DFT results

WC gives BaCuP (P6₃/mmc) a volume of 23 Å³/atom.
SevenNet-0 (machine-learned potential) gives Rb2VMnF6 (Fm-3m) a volume of 16 Å³/atom.
r2SCAN predicts that AgPbTeF (P4/nmm) (at 6 GPa) has a volume of 21 Å³/atom.
r2SCAN+rVV10 gives V₃PtS₃Se₅ (P3m1) a volume of 20 Å³/atom.